Relaxed structures from a DFT study of these cases:
- a Ge dangling bond (backed by two Si and one Ge) with N in place of the Ge near the interface of SiO2 on relaxed Si0.25Ge0.75(001)
- a Ge dangling bond (backed by two Si and one Ge) near the interface of SiO2 on relaxed Si0.25Ge0.75(001)

They can include metastable forms and reference structures, such as a clean host or a free molecule. Learned potentials proposed many of the starting structures, and made any amorphous part.

A periodic cell (Ge69H3NO72Si66, charge +1, net moment 1 μB), relaxed in r2SCAN:
211
Lattice="11.2212 0 0 0 11.2212 0 0.0683 0.5976 30.4881" pbc="T T T"
O 10.602 5.57 0.154
O 11.152 0.35 0.356
O 3.587 11.134 0.423
Ge 6.674 1.185 0.486
Ge 1.686 7.443 0.507
O 5.381 9.309 0.454
Si 4.797 4.842 0.693
Si 6.69 6.399 0.728
Si 0.99 1.521 0.793
Si 10.098 10.401 0.813
Si 9.636 4.502 0.902
Si 5.879 8.392 1.719
Si 2.774 0.39 1.798
Ge 5.661 2.951 1.917
Ge 2.909 5.825 1.885
Ge 8.342 0.206 2.026
Ge 0.097 8.664 1.97
Ge 11.051 3.045 2.119
Ge 8.308 5.763 2.335
Ge 4.163 1.626 3.323
Ge 1.441 4.427 3.339
Ge 4.286 7.286 3.292
Ge 7.039 9.846 3.322
Ge 1.571 10.055 3.313
Ge 9.845 7.296 3.424
Ge 9.695 1.616 3.521
Ge 6.992 4.213 3.587
Ge 5.569 0.107 4.703
Ge 0.021 0.153 4.764
Si 2.809 3.019 4.767
Ge 5.548 5.771 4.808
Ge 11.227 5.804 4.797
Si 2.894 8.642 4.76
Si 8.451 8.631 4.84
Si 8.412 2.962 5.005
Ge 1.443 7.246 6.134
Ge 6.968 1.512 6.202
Ge 1.411 1.617 6.15
Si 4.149 4.383 6.179
Si 9.825 4.408 6.227
Ge 7.032 7.193 6.162
Si 4.203 9.996 6.17
Si 9.828 10 6.18
Ge 2.813 0.173 7.581
Ge 5.55 2.98 7.582
Ge 11.218 2.998 7.601
Ge 2.785 5.787 7.585
Ge 8.413 5.794 7.623
Ge 5.597 8.612 7.576
Ge 11.211 8.61 7.587
Ge 8.429 11.361 7.604
Ge 4.166 1.601 9.043
Ge 9.794 1.594 9.017
Ge 1.403 4.38 9.032
Ge 6.987 4.364 9.019
Ge 4.168 7.216 8.996
Ge 9.784 7.235 9.044
Ge 1.404 9.989 9.025
Ge 7.01 9.983 9.025
Si 2.8 3.009 10.45
Si 8.411 2.99 10.412
Ge 5.525 5.772 10.434
Ge 11.165 5.756 10.434
Si 2.798 8.595 10.431
Si 8.382 8.635 10.453
Ge 5.595 11.399 10.453
Ge 11.19 11.384 10.456
Ge 1.411 1.611 11.826
Ge 7.026 1.641 11.834
Si 9.761 4.347 11.8
Ge 1.381 7.169 11.797
Ge 6.95 7.221 11.786
Si 4.178 9.977 11.782
Si 9.741 10.018 11.825
Si 4.13 4.385 11.852
Ge 8.334 5.745 13.139
Ge 11.114 8.55 13.142
Ge 11.167 2.993 13.238
Ge 5.614 3.08 13.24
Ge 5.513 8.598 13.236
Ge 2.849 11.387 13.195
Ge 2.69 5.717 13.302
Ge 8.431 11.471 13.292
Ge 1.328 9.959 14.46
Ge 4.27 1.617 14.617
Ge 9.716 7.087 14.573
Ge 7.011 9.985 14.601
Ge 6.994 4.495 14.745
Ge 4.056 7.186 14.662
Ge 9.802 1.725 14.804
Ge 1.277 4.285 14.835
Si 2.553 8.542 15.949
Si 8.418 8.572 15.923
Ge 11.247 11.339 16.008
Si 2.802 2.85 16.095
Ge 5.513 5.938 16.146
Ge 5.737 11.444 16.056
Si 8.554 3.35 16.236
Ge 10.867 5.643 16.259
Si 10.232 9.489 17.136
Ge 3.715 10.334 17.065
Si 1.986 0.824 17.174
N 9.448 4.526 17.254
Si 0.663 7.712 17.275
Si 7.319 1.677 17.42
Si 4.279 4.246 17.363
Si 6.98 7.449 17.417
O 8.533 0.955 18.283
O 7.697 6.343 18.339
O 3.409 5.067 18.519
O 6.461 8.616 18.459
H 3.908 9.945 18.528
Si 5.493 2.558 18.56
Si 8.82 5.261 18.74
O 9.854 9.91 18.684
O 1.812 0.782 18.832
O 4.355 1.391 18.796
O 0.92 7.54 18.895
Si 9.037 11.112 19.403
O 9.96 6.13 19.495
O 1.01 5.011 19.617
Si 3.006 1.46 19.703
Si 2.534 4.549 19.781
O 2.537 2.969 19.888
O 8.043 4.357 19.88
Si 0.274 6.42 19.881
Si 6.661 9.224 19.954
O 7.681 10.477 20.024
O 5.802 3.032 20.082
O 10.016 0.62 20.483
O 5.224 9.735 20.526
Si 6.71 4.141 20.815
O 5.746 5.442 20.974
O 7.212 8.076 20.973
O 3.318 0.839 21.138
O 3.112 5.108 21.165
O 4.083 7.49 21.217
O 0.491 6.928 21.388
Si 4.373 5.963 21.661
Si 4.466 8.968 21.747
Si 10.637 11.46 21.945
O 10.151 9.937 22.149
O 1.03 11.46 22.147
O 3.146 9.742 22.249
O 7.038 3.516 22.269
Si 2.627 11.282 22.365
Si 7.007 8.013 22.584
O 5.591 8.76 22.923
Si 0.5 6.774 22.991
O 10.013 1.231 23.052
O 7.018 6.484 23.092
O 4.356 5.839 23.279
O 11.038 5.374 23.406
O 8.203 8.721 23.358
Si 9.748 9.103 23.461
O 1.979 6.893 23.621
O 10.787 7.904 23.643
O 3.166 0.626 23.781
Si 6.64 3.043 23.774
O 5.242 2.24 23.928
O 7.746 1.966 24.24
Si 9.351 1.916 24.357
Si 3.258 6.284 24.393
O 9.863 3.417 24.489
Si 7.207 5.91 24.598
O 6.613 4.399 24.681
Si 10.154 4.966 24.692
Si 4.165 1.396 24.802
O 9.812 9.993 24.766
O 8.798 5.829 24.865
O 2.848 5 25.273
O 3.909 7.401 25.369
O 3.269 2.443 25.64
O 6.503 6.962 25.628
O 9.75 1.148 25.724
O 4.841 11.612 25.904
O 11.017 5.189 26.034
Si 10.263 10.869 25.995
O 0.658 10.827 26.12
Si 3.261 3.88 26.351
Si 5.181 7.6 26.356
O 5.239 9.168 26.789
O 4.686 4.208 27.041
Si 4.558 10.603 27.157
O 9.623 10.233 27.341
O 2.952 10.47 27.339
Si 1.469 11.048 27.503
O 2.214 3.85 27.563
Si 10.766 5.101 27.615
O 5.003 6.742 27.725
O 1.375 1.392 27.854
O 9.265 5.617 27.97
O 10.974 3.575 28.162
Si 5.249 5.203 28.174
O 6.814 4.809 28.32
O 0.622 6.098 28.322
Si 1.219 2.897 28.379
O 5.08 11.158 28.621
Si 10.343 9.748 28.697
O 0.683 10.225 28.666
O 10.367 8.157 28.925
Si 8.084 5.469 29.057
Si 0.205 7.083 29.539
O 4.529 5.02 29.62
H 7.44 2.358 29.749
O 7.547 6.866 29.741
O 9.526 10.42 29.919
O 1.594 2.897 29.952
O 8.666 4.508 30.253
Si 5.11 11.342 30.253
H 2.762 9.065 30.481

A periodic cell (Ge69H3NO72Si66), relaxed in r2SCAN:
211
Lattice="11.2212 0 0 0 11.2212 0 0.0683 0.5976 30.4881" pbc="T T T"
O 10.594 5.57 0.151
O 11.154 0.349 0.346
O 3.588 11.137 0.423
Ge 6.677 1.191 0.497
Ge 1.688 7.444 0.526
O 5.383 9.313 0.456
Si 4.801 4.847 0.704
Si 6.688 6.405 0.737
Si 0.992 1.519 0.797
Si 10.101 10.403 0.821
Si 9.635 4.505 0.916
Si 5.88 8.394 1.726
Si 2.774 0.394 1.802
Ge 5.663 2.955 1.924
Ge 2.916 5.827 1.895
Ge 8.347 0.205 2.029
Ge 0.098 8.671 1.978
Ge 11.055 3.044 2.118
Ge 8.306 5.767 2.341
Ge 4.164 1.625 3.33
Ge 1.443 4.427 3.349
Ge 4.294 7.288 3.304
Ge 7.038 9.849 3.33
Ge 1.577 10.059 3.324
Ge 9.848 7.298 3.436
Ge 9.702 1.616 3.53
Ge 6.994 4.215 3.6
Ge 5.571 0.109 4.703
Ge 0.022 0.155 4.765
Si 2.81 3.02 4.768
Ge 5.552 5.766 4.812
Ge 11.229 5.805 4.796
Si 2.898 8.646 4.76
Si 8.456 8.634 4.84
Si 8.42 2.963 5.002
Ge 1.445 7.247 6.14
Ge 6.974 1.515 6.207
Ge 1.414 1.617 6.156
Si 4.149 4.382 6.188
Si 9.83 4.409 6.235
Ge 7.036 7.196 6.167
Si 4.207 9.998 6.178
Si 9.83 10.002 6.188
Ge 2.815 0.176 7.576
Ge 5.556 2.981 7.574
Ge 11.22 3.001 7.597
Ge 2.785 5.788 7.578
Ge 8.418 5.796 7.617
Ge 5.601 8.615 7.569
Ge 11.214 8.612 7.58
Ge 8.431 11.365 7.599
Ge 4.171 1.603 9.042
Ge 9.799 1.595 9.02
Ge 1.406 4.381 9.034
Ge 6.992 4.365 9.02
Ge 4.172 7.215 8.996
Ge 9.788 7.236 9.046
Ge 1.407 9.99 9.026
Ge 7.016 9.984 9.026
Si 2.805 3.012 10.439
Si 8.417 2.993 10.403
Ge 5.529 5.773 10.421
Ge 11.167 5.756 10.425
Si 2.804 8.597 10.419
Si 8.387 8.638 10.443
Ge 5.599 11.4 10.441
Ge 11.194 11.385 10.446
Ge 1.417 1.613 11.82
Ge 7.033 1.641 11.828
Si 9.766 4.347 11.797
Si 4.136 4.385 11.847
Ge 1.386 7.17 11.791
Ge 6.958 7.218 11.78
Si 4.184 9.978 11.777
Si 9.747 10.018 11.822
Ge 8.34 5.746 13.128
Ge 11.12 8.552 13.13
Ge 11.173 2.993 13.226
Ge 5.619 3.082 13.226
Ge 5.52 8.598 13.221
Ge 2.854 11.388 13.182
Ge 2.697 5.719 13.288
Ge 8.437 11.472 13.281
Ge 1.334 9.96 14.452
Ge 4.276 1.619 14.607
Ge 9.724 7.086 14.566
Ge 7.018 9.984 14.593
Ge 7.002 4.493 14.737
Ge 4.064 7.187 14.652
Ge 9.807 1.728 14.796
Ge 1.285 4.286 14.824
Si 2.56 8.542 15.938
Si 8.426 8.572 15.916
Ge 11.252 11.344 15.998
Ge 5.743 11.445 16.044
Si 2.806 2.851 16.085
Ge 5.52 5.939 16.134
Si 8.56 3.351 16.226
Ge 10.88 5.646 16.244
Si 10.241 9.491 17.126
Ge 3.72 10.335 17.054
Si 1.991 0.826 17.164
N 9.453 4.526 17.252
Si 0.67 7.713 17.265
Si 7.324 1.678 17.408
Si 4.285 4.247 17.35
Si 6.988 7.447 17.406
O 8.533 0.959 18.287
O 7.702 6.348 18.344
Si 5.502 2.562 18.547
O 3.419 5.062 18.518
O 6.468 8.615 18.455
H 3.907 9.949 18.519
Si 8.825 5.262 18.729
O 9.866 9.914 18.679
O 1.818 0.787 18.827
O 4.363 1.397 18.794
O 0.925 7.541 18.89
Si 9.046 11.113 19.395
O 9.965 6.127 19.495
O 1.017 5.011 19.617
Si 3.013 1.462 19.695
Si 2.542 4.548 19.777
O 2.541 2.969 19.9
O 8.05 4.362 19.879
Si 0.279 6.42 19.873
Si 6.671 9.222 19.947
O 7.696 10.471 20.026
O 5.806 3.038 20.073
O 10.022 0.621 20.482
O 5.236 9.736 20.525
Si 6.716 4.143 20.806
O 5.753 5.445 20.975
O 7.217 8.073 20.97
O 3.326 0.837 21.131
O 3.118 5.112 21.162
O 4.092 7.493 21.219
O 0.494 6.926 21.385
Si 4.379 5.964 21.659
Si 4.477 8.971 21.744
Si 10.646 11.465 21.942
O 1.04 11.461 22.146
O 10.159 9.943 22.153
O 7.041 3.518 22.263
O 3.158 9.745 22.25
Si 2.638 11.286 22.361
Si 7.015 8.011 22.579
O 5.602 8.762 22.922
Si 0.506 6.774 22.986
O 10.028 1.238 23.052
O 7.023 6.484 23.091
O 4.362 5.839 23.278
O 11.042 5.378 23.409
O 8.213 8.715 23.352
Si 9.756 9.104 23.461
O 1.986 6.892 23.617
O 10.799 7.91 23.641
O 3.175 0.631 23.778
Si 6.648 3.045 23.767
O 5.254 2.236 23.925
O 7.76 1.972 24.234
Si 9.364 1.92 24.357
Si 3.264 6.285 24.392
O 9.877 3.419 24.498
Si 7.211 5.912 24.598
O 6.618 4.399 24.677
Si 10.161 4.971 24.699
Si 4.174 1.398 24.802
O 9.809 9.992 24.769
O 8.802 5.83 24.864
O 2.855 5.003 25.274
O 3.914 7.405 25.364
O 3.282 2.45 25.635
O 6.505 6.964 25.625
O 9.756 1.146 25.722
O 4.849 11.615 25.905
O 11.02 5.203 26.04
Si 10.268 10.866 25.998
O 0.663 10.821 26.114
Si 3.269 3.884 26.355
Si 5.184 7.603 26.357
O 5.242 9.171 26.785
O 4.692 4.214 27.044
Si 4.565 10.608 27.164
O 9.63 10.233 27.343
O 2.957 10.475 27.33
Si 1.473 11.051 27.499
O 2.219 3.85 27.561
Si 10.77 5.108 27.624
O 5.005 6.744 27.722
O 1.376 1.397 27.834
O 9.267 5.62 27.974
O 10.977 3.576 28.155
Si 5.255 5.207 28.183
O 6.822 4.817 28.317
O 0.628 6.099 28.33
Si 1.221 2.897 28.379
O 5.083 11.16 28.625
Si 10.351 9.75 28.704
O 0.69 10.231 28.662
O 10.38 8.158 28.919
Si 8.088 5.473 29.068
O 4.534 5.024 29.623
Si 0.214 7.085 29.552
O 7.547 6.87 29.744
H 7.437 2.353 29.75
O 1.598 2.889 29.947
O 9.532 10.421 29.92
O 8.668 4.509 30.257
Si 5.114 11.349 30.264
H 2.759 9.063 30.481

A periodic cell (Ge69H3NO72Si66, charge -2), relaxed in r2SCAN:
211
Lattice="11.2212 0 0 0 11.2212 0 0.0683 0.5976 30.4881" pbc="T T T"
O 10.668 5.489 0.113
O 11.159 0.37 0.33
O 3.588 11.173 0.404
Ge 6.694 1.204 0.495
Ge 1.71 7.449 0.504
O 5.374 9.334 0.469
Si 4.818 4.85 0.709
Si 6.689 6.424 0.724
Si 0.986 1.537 0.821
Si 10.103 10.427 0.812
Si 9.642 4.498 0.893
Si 5.895 8.408 1.728
Si 2.787 0.418 1.801
Ge 5.696 2.973 1.928
Ge 2.939 5.841 1.886
Ge 0.121 8.693 1.949
Ge 8.366 0.225 2.037
Ge 11.051 3.056 2.135
Ge 8.336 5.797 2.306
Ge 4.195 1.64 3.323
Ge 1.471 4.442 3.336
Ge 4.324 7.299 3.299
Ge 7.065 9.857 3.326
Ge 1.606 10.072 3.309
Ge 9.885 7.318 3.415
Ge 9.724 1.622 3.55
Ge 7.044 4.238 3.587
Ge 5.61 0.131 4.695
Si 2.934 8.666 4.75
Ge 0.065 0.17 4.765
Si 2.85 3.043 4.757
Ge 0.055 5.834 4.776
Ge 5.6 5.786 4.805
Si 8.501 8.654 4.827
Si 8.458 2.99 5.005
Ge 1.464 1.641 6.148
Ge 1.493 7.269 6.134
Ge 7.016 1.535 6.203
Si 4.198 4.401 6.18
Si 9.891 4.44 6.213
Ge 7.091 7.214 6.158
Si 4.251 10.019 6.163
Si 9.876 10.018 6.185
Ge 2.874 0.204 7.565
Ge 8.487 0.174 7.594
Ge 0.057 3.04 7.581
Ge 5.612 3.006 7.572
Ge 2.843 5.814 7.571
Ge 8.495 5.822 7.6
Ge 0.049 8.639 7.58
Ge 5.657 8.644 7.552
Ge 4.232 1.625 9.041
Ge 9.866 1.635 9.002
Ge 1.467 4.409 9.03
Ge 7.09 4.378 8.992
Ge 4.248 7.237 8.983
Ge 9.854 7.26 9.047
Ge 1.472 10.024 9.017
Ge 7.073 10.006 9.019
Ge 0.048 0.221 10.427
Ge 5.67 0.207 10.441
Si 2.876 3.042 10.431
Si 8.5 3.02 10.405
Ge 5.648 5.797 10.374
Ge 11.235 5.784 10.432
Si 2.877 8.627 10.396
Si 8.456 8.67 10.437
Ge 1.477 1.663 11.831
Ge 7.122 1.656 11.831
Si 4.271 4.416 11.778
Si 9.845 4.371 11.818
Ge 1.471 7.212 11.772
Ge 7.058 7.221 11.779
Si 4.257 9.998 11.771
Si 9.819 10.081 11.786
Ge 11.174 8.609 13.075
Ge 5.714 3.119 13.204
Ge 2.854 5.744 13.184
Ge 8.454 5.788 13.173
Ge 5.609 8.603 13.198
Ge 2.92 11.419 13.168
Ge 8.54 0.286 13.301
Ge 0.053 3.059 13.272
Ge 1.389 9.989 14.429
Ge 4.374 1.634 14.579
Ge 9.911 7.126 14.57
Ge 4.137 7.218 14.633
Ge 7.122 9.95 14.575
Ge 1.465 4.447 14.744
Ge 9.856 1.809 14.844
Ge 7.091 4.497 14.751
Si 8.527 8.543 15.934
Si 2.629 8.589 15.923
Si 2.89 2.901 16.011
Ge 0.074 11.371 15.973
Ge 5.755 11.35 15.99
Ge 5.582 5.943 16.116
Ge 11.08 5.691 16.175
Si 8.421 3.233 16.372
Ge 3.753 10.365 17
Si 2.043 0.879 17.103
Si 10.35 9.486 17.12
Si 0.786 7.721 17.156
Si 7.238 1.487 17.327
Si 4.359 4.237 17.341
Si 7.04 7.419 17.431
N 8.858 3.997 17.768
O 8.454 0.773 18.214
O 6.455 8.612 18.445
Si 5.567 2.541 18.527
O 3.484 5.012 18.543
O 7.645 6.352 18.46
H 3.947 10.001 18.472
O 9.946 9.875 18.688
O 1.841 0.861 18.772
O 0.949 7.474 18.813
O 4.397 1.42 18.86
Si 8.677 5.167 18.903
O 9.943 6.078 19.417
Si 9.036 11.03 19.36
O 0.993 4.921 19.462
Si 3.02 1.476 19.694
Si 2.515 4.532 19.74
Si 0.257 6.335 19.735
Si 6.643 9.177 19.948
O 2.591 2.973 20.011
O 5.958 3.055 20.021
O 7.732 10.363 20.07
O 8.048 4.644 20.346
O 9.966 0.599 20.464
O 5.216 9.73 20.54
Si 6.636 4.19 20.927
O 5.572 5.412 21.031
O 7.123 8.014 20.997
O 3.256 0.793 21.128
O 2.935 5.191 21.151
O 3.991 7.522 21.229
O 0.495 6.763 21.295
Si 4.219 5.986 21.664
Si 4.419 8.985 21.746
Si 10.559 11.45 21.927
O 10.097 9.922 22.151
O 0.951 11.465 22.174
O 3.099 9.748 22.279
O 6.831 3.504 22.377
Si 2.552 11.28 22.361
Si 6.929 7.997 22.6
Si 0.408 6.638 22.884
O 5.518 8.751 22.946
O 9.889 1.201 23.041
O 6.944 6.476 23.14
O 4.229 5.849 23.285
O 10.958 5.243 23.367
O 8.111 8.753 23.371
Si 9.687 9.029 23.413
O 10.614 7.74 23.46
O 1.828 6.827 23.657
O 3.064 0.633 23.795
Si 6.519 3.042 23.872
O 5.13 2.24 24.037
O 7.647 1.971 24.307
Si 9.252 1.859 24.369
Si 3.143 6.266 24.406
O 9.82 3.332 24.596
Si 7.136 5.895 24.636
Si 10.094 4.9 24.685
O 6.508 4.402 24.78
O 9.919 9.801 24.781
Si 4.046 1.366 24.851
O 8.731 5.758 24.868
O 2.81 4.967 25.302
O 3.809 7.387 25.378
O 9.619 0.996 25.687
O 3.156 2.397 25.718
O 6.436 6.967 25.656
O 4.749 11.569 25.921
O 10.976 5.19 26.007
Si 10.233 10.765 25.986
O 0.622 10.85 26.154
Si 3.212 3.856 26.389
Si 5.087 7.575 26.364
O 5.14 9.136 26.823
O 4.649 4.147 27.072
Si 4.497 10.588 27.201
O 9.593 10.136 27.336
O 2.893 10.496 27.415
Si 1.407 11.077 27.549
O 2.172 3.876 27.604
Si 10.738 5.145 27.594
O 4.909 6.694 27.717
O 1.294 1.42 27.894
O 9.237 5.657 27.946
O 10.936 3.628 28.178
Si 5.219 5.17 28.184
O 6.8 4.83 28.292
O 0.598 6.167 28.253
Si 1.168 2.931 28.42
O 5.075 11.154 28.63
Si 10.296 9.733 28.73
O 0.629 10.227 28.689
Si 8.064 5.493 29.045
O 10.331 8.155 29.015
Si 0.224 7.083 29.545
O 4.536 4.987 29.639
H 7.45 2.347 29.736
O 7.525 6.89 29.714
O 9.487 10.465 29.916
O 1.57 2.938 29.977
O 8.656 4.532 30.23
Si 5.117 11.366 30.269
H 2.77 9.059 30.422

A periodic cell (Ge69H3NO72Si66, charge -1, net moment 1 μB), relaxed in r2SCAN:
211
Lattice="11.2212 0 0 0 11.2212 0 0.0683 0.5976 30.4881" pbc="T T T"
O 10.649 5.514 0.13
O 11.16 0.362 0.338
O 3.59 11.16 0.413
Ge 6.689 1.199 0.495
Ge 1.705 7.448 0.511
O 5.378 9.326 0.466
Si 4.813 4.848 0.706
Si 6.69 6.417 0.729
Si 0.99 1.531 0.813
Si 10.104 10.418 0.815
Si 9.641 4.499 0.901
Si 5.891 8.403 1.727
Si 2.784 0.41 1.802
Ge 5.686 2.966 1.925
Ge 2.932 5.836 1.888
Ge 8.36 0.218 2.033
Ge 0.115 8.684 1.958
Ge 11.053 3.05 2.13
Ge 8.328 5.786 2.318
Ge 4.186 1.635 3.324
Ge 1.462 4.436 3.339
Ge 4.315 7.294 3.3
Ge 7.058 9.855 3.327
Ge 1.597 10.067 3.313
Ge 9.874 7.311 3.421
Ge 9.717 1.618 3.542
Ge 7.027 4.229 3.589
Ge 5.598 0.123 4.696
Ge 0.051 0.165 4.763
Si 2.837 3.035 4.758
Ge 0.04 5.824 4.781
Ge 5.585 5.778 4.805
Si 8.488 8.647 4.83
Si 2.923 8.659 4.752
Si 8.445 2.98 5.003
Ge 1.448 1.632 6.147
Ge 1.478 7.262 6.134
Ge 7.001 1.528 6.203
Si 4.183 4.395 6.18
Si 9.87 4.428 6.216
Ge 7.074 7.207 6.157
Si 4.237 10.012 6.165
Si 9.862 10.012 6.184
Ge 2.855 0.195 7.564
Ge 8.469 0.162 7.593
Ge 0.038 3.027 7.581
Ge 5.593 2.997 7.571
Ge 2.826 5.806 7.571
Ge 8.469 5.813 7.601
Ge 0.032 8.63 7.578
Ge 5.64 8.634 7.553
Ge 4.21 1.617 9.038
Ge 9.844 1.622 9.002
Ge 1.446 4.399 9.024
Ge 7.057 4.374 8.998
Ge 4.226 7.232 8.983
Ge 9.832 7.251 9.041
Ge 1.453 10.014 9.016
Ge 7.054 9.996 9.018
Ge 0.024 0.204 10.426
Si 2.849 3.033 10.427
Si 8.471 3.009 10.399
Ge 5.613 5.793 10.386
Ge 11.213 5.774 10.422
Si 2.858 8.62 10.399
Si 8.434 8.657 10.436
Ge 5.646 11.418 10.436
Ge 1.456 1.647 11.823
Ge 7.09 1.649 11.824
Si 4.228 4.406 11.789
Si 9.819 4.364 11.801
Ge 1.443 7.2 11.767
Ge 7.027 7.222 11.782
Si 4.236 9.993 11.773
Si 9.795 10.063 11.788
Ge 11.166 8.601 13.079
Ge 11.226 3.03 13.249
Ge 5.678 3.106 13.2
Ge 2.817 5.749 13.204
Ge 8.411 5.76 13.155
Ge 5.585 8.608 13.21
Ge 2.9 11.412 13.17
Ge 8.504 0.271 13.286
Ge 1.372 9.986 14.434
Ge 9.835 7.134 14.537
Ge 4.343 1.633 14.585
Ge 4.123 7.207 14.64
Ge 7.093 9.967 14.592
Ge 1.436 4.37 14.732
Ge 7.054 4.482 14.741
Ge 9.826 1.775 14.82
Si 2.631 8.595 15.92
Si 8.499 8.551 15.937
Si 2.869 2.882 16.041
Ge 0.059 11.371 15.973
Ge 5.76 11.402 16.014
Ge 11.166 5.806 16.106
Ge 5.569 5.938 16.119
Si 8.473 3.272 16.317
Ge 3.757 10.372 17.018
Si 2.02 0.861 17.123
Si 10.312 9.51 17.124
Si 0.786 7.791 17.221
Si 4.336 4.246 17.347
Si 7.264 1.566 17.371
Si 7.028 7.42 17.429
N 9.146 4.221 17.52
O 8.482 0.86 18.255
O 7.652 6.338 18.431
O 6.465 8.613 18.444
Si 5.521 2.544 18.55
O 3.463 5.046 18.526
H 3.94 9.983 18.483
O 9.915 9.905 18.684
O 1.819 0.819 18.787
O 4.364 1.4 18.823
Si 8.741 5.189 18.815
O 0.936 7.522 18.856
Si 9.036 11.07 19.383
O 1.002 4.975 19.5
O 9.941 6.105 19.455
Si 2.999 1.47 19.688
Si 2.522 4.547 19.741
Si 0.256 6.377 19.789
O 2.553 2.976 19.93
Si 6.652 9.192 19.946
O 5.84 3.041 20.066
O 8.037 4.479 20.137
O 7.714 10.405 20.052
O 9.982 0.614 20.481
O 5.218 9.727 20.525
Si 6.652 4.163 20.883
O 5.646 5.433 21.015
O 7.156 8.036 20.986
O 3.266 0.828 21.131
O 3.006 5.151 21.151
O 4.017 7.509 21.221
O 0.499 6.82 21.331
Si 4.276 5.977 21.66
Si 4.433 8.978 21.738
Si 10.585 11.456 21.942
O 10.119 9.926 22.148
O 0.977 11.468 22.171
O 6.913 3.514 22.341
O 3.115 9.753 22.254
Si 2.579 11.288 22.362
Si 6.956 8.006 22.593
Si 0.44 6.685 22.926
O 5.54 8.754 22.93
O 9.928 1.207 23.057
O 6.976 6.484 23.124
O 4.274 5.847 23.28
O 10.987 5.288 23.382
O 8.138 8.753 23.362
Si 9.706 9.058 23.429
O 10.671 7.796 23.527
O 1.882 6.852 23.649
O 3.106 0.629 23.789
Si 6.562 3.047 23.837
O 5.17 2.243 23.994
O 7.681 1.975 24.29
Si 9.285 1.88 24.376
Si 3.187 6.274 24.403
O 9.839 3.361 24.565
Si 7.163 5.904 24.625
O 6.542 4.406 24.744
Si 10.117 4.925 24.692
Si 4.092 1.379 24.834
O 9.88 9.876 24.775
O 8.756 5.783 24.869
O 2.828 4.981 25.293
O 3.849 7.395 25.372
O 6.463 6.97 25.646
O 9.661 1.052 25.712
O 3.199 2.415 25.688
O 4.786 11.588 25.916
O 10.994 5.195 26.019
Si 10.243 10.803 25.995
O 0.636 10.844 26.143
Si 3.233 3.866 26.378
Si 5.123 7.587 26.363
O 5.177 9.151 26.811
O 4.666 4.169 27.063
Si 4.521 10.597 27.188
O 9.606 10.165 27.34
O 2.916 10.49 27.386
Si 1.431 11.069 27.534
O 2.19 3.867 27.591
Si 10.752 5.133 27.605
O 4.943 6.712 27.718
O 1.325 1.412 27.879
O 9.25 5.646 27.957
O 10.953 3.611 28.172
Si 5.233 5.183 28.183
O 6.81 4.826 28.301
O 0.612 6.144 28.28
Si 1.189 2.92 28.408
O 5.079 11.158 28.629
Si 10.316 9.737 28.723
O 0.651 10.227 28.682
O 10.348 8.155 28.988
Si 8.075 5.487 29.053
Si 0.223 7.083 29.549
O 4.537 5 29.634
H 7.447 2.351 29.741
O 7.535 6.883 29.726
O 9.504 10.451 29.918
O 1.581 2.924 29.97
O 8.662 4.524 30.24
Si 5.117 11.359 30.267
H 2.77 9.062 30.447
